Calculations on gaseous Nb(O)H3 (name: trihydridooxoniobium) with CCSD(T)//ωB97X-D3(BJ) (remark: not checked against measurements) yield a vertical ionization energy of 11.53 eV, an adiabatic ionization energy (the cation is rearranged) of 8.32 eV, a vertical electron affinity of 1.08 eV, an adiabatic electron affinity of 1.54 eV and an anion vertical detachment energy of 1.80 eV.
Calculations on fluorine on an oxygen site at an I2-type (0001) stacking fault in zinc(II) oxide in P6$_3$mc, #186 (charge state +1) with DFT-r2SCAN yield a Bader charge of F (on the site nearest the fault plane) of -0.80 e, a distance from F to its nearest atom (on the site nearest the fault plane) of 2.166 Å, a Bader charge of F (far from the fault) of -0.81 e and a distance from F to its nearest atom (far from the fault) of 2.164 Å.
With rev-vdW-DF2, we obtain for SiOCH(CH$_3$)$_2$ adsorbed on Si-terminated TiSi$_2$(111) (Strukturbericht C54) a shortest bond from adsorbate Si to surface Si of 2.37 Å, a shortest bond from adsorbate Si to surface Ti of 2.60 Å, a C-C bond length within the adsorbate of 1.52 Å, a C-O bond length within the adsorbate of 1.45 Å and a O-Si bond length within the adsorbate of 1.65 Å.
Calculations on Ga-La co-doped wurtzite AlN with 4.17% Ga and 4.17% La on the cation sites (fully relaxed, single Al$_{44}$Ga$_2$La$_2$N$_{48}$ SQS) with DFT-PBEsol (remark: not checked against measurements) yield a lattice constant a of 3.151 Å and a lattice constant c of 5.047 Å.
Calculations on an O atom (bonded to 1 In, 1 Ga and 2 Zn at 1.88 to 2.35 Å) in non-crystalline In–Ga–Zn oxide with [In]:[Ga]:[Zn] = 3:1:2 (defect-free, melt-quenched sample 7) with DFT-r2SCAN (remark: such values missed their lab check; a learned potential made the glass) yield a quadrupole coupling C_Q of ¹⁷O of 3.15 MHz and a field-gradient asymmetry η of 0.68.
With RPBE//rev-vdW-DF2, we obtain for the formation of NH$_2$* and HCl* from NH$_3$* and Cl* on Si-terminated MoSi$_2$(10$\bar{1}$1) (hexagonal phase) (remark: not checked against measurements) a reaction energy (each species adsorbed separately) of 0.63 eV.
With ωB97M-V/C-PCM//B3LYP-D4, we obtain for aqueous-phase Si–N bond scission by HF + H$_3$O⁺ in the SiCN model cluster Si(NH$_2$)$_3$-NHSi(CH$_3$)$_3$ (extra explicit H2O: 3, etchant: 1 mol/L, preassociated, mechanism: associative) (remark: this method missed its lab check; the change with temperature is unreliable; probably overstates the barrier, as another protonated group would leave first; ωB97M-V's Si-N barriers are far below those from measured etch rates) a log10 of the Eyring rate per bond in s⁻¹ (80 °C, 1 mol/L of preassociated etchant) of 4.8.
With ωB97M-V//ωB97X-D3(BJ), we obtain for the gas-phase dissociative electron attachment e⁻ + AlI2 → AlI⁻ + I (remark: not checked against measurements) a thermochemical threshold energy at 0 K of 1.10 eV.
Calculations on Br-atom loss on electron ionization of gaseous SnBr$_2$I (products: SnBrI⁺ + Br + 2 e⁻) with PBE0-D3(BJ)//ωB97X-D3(BJ) (remark: not checked against measurements) yield a thermochemical threshold energy at 0 K of 10.57 eV.
Calculations on the H interstitial adjacent to a Ti-for-Al substitution ($\mathrm{H_{i}}$–$\mathrm{Ti_{Al}}$) in 2H-aluminium nitride (charge state 0) with DFT-r2SCAN yield a Bader charge of Al (one atom 3.5 Å from the defect's centre) of 2.40 e, a Bader charge of N (one atom 3.5 Å from the defect's centre) of -2.40 e and a Bader charge of Al (one atom 4.5 Å from the defect's centre) of 2.40 e.
Calculations on the reaction Nb-O + H2O → Nb-OH + H-O of one molecule with one Nb-O bond in Nb$_2$O$_5$ in the amorphous state (product state at one 3.99 Å bond chosen for a low-energy transition state, attacked Nb bonded to 6 O, leaving O bonded to 2 Nb at 55° and 167° to that bond) with r2SCAN+rVV10 (remark: a learned potential made the glass; other bonds change too; the molecule splits at another bond first; the attacked bond doesn't fully break) yield a Bader charge of the attacked Nb of 2.86 e, a Bader charge of the leaving O of -1.24 e, a Bader charge of the molecule's O of -1.16 e and a Bader charge of the transferred H of 0.67 e.
Calculations on an O vacancy plus added NH near the interface between amorphous HfO$_2$ and the amorphous InGaZn$_4$O$_7$ beneath it (within non-crystalline InGaZn$_4$O$_7$, 0.6 Å from interface no. 1) with HISS (remark: one site in one model; shallow levels aren't counted; the passivant doesn't stay bonded at the defect; includes a wider rearrangement of the stack) yield a stable charge with the Fermi level at the VBM of amorphous InGaZn4O7 of 4 e and a stable charge with the Fermi level at the CBM of amorphous InGaZn4O7 of 0.00 e.